Computed values

## KCaP in P4/nmm, no. 129, (001) surface
r2SCAN+rVV10 results
surface energy: 0.33 J/m2

## NbOBrF2 in P21, (001) surface
r2SCAN+rVV10 results
surface energy: 0.06 J/m2

## ScAlN2 in R-3m, no. 166, (10-14) surface
r²SCAN results
surface energy: 1.28 J/m2

## LaPtP in P63/mmc, no. 194, (10-12) surface
r²SCAN results
surface energy: 1.24 J/m2

## CeIr2Be2 in I4/mmm, no. 139, (103) surface
r²SCAN results
surface energy: 1.49 J/m2

## Sr3SbBO3 in P63/mmc, (0001) surface
r2SCAN+rVV10 results
remark: may be polar
surface energy: 1.15 J/m2

## ZrPt5Al2 in P4/mmm, (001) surface
r²SCAN results
surface energy: 1.65 J/m2

## NbPtAu in P4/nmm, (001) surface
r²SCAN results
surface energy: 0.80 J/m2

## YHSe in P-6m2, no. 187, (20-21) surface
r2SCAN+rVV10 results
surface energy: 1.28 J/m2

## Na3TaBr2F6 in P-3, no. 147, (11-22) surface
r2SCAN+rVV10 results
remark: perhaps lowered by a distortion
surface energy: 0.29 J/m2

## CsPt2P2 in I4/mmm, (105) surface
r2SCAN+rVV10 results
remark: perhaps lowered by a distortion
surface energy: 0.50 J/m2

## Sr2RuSi in P4/nmm, no. 129, (001) surface
r2SCAN+rVV10 results
surface energy: 0.37 J/m2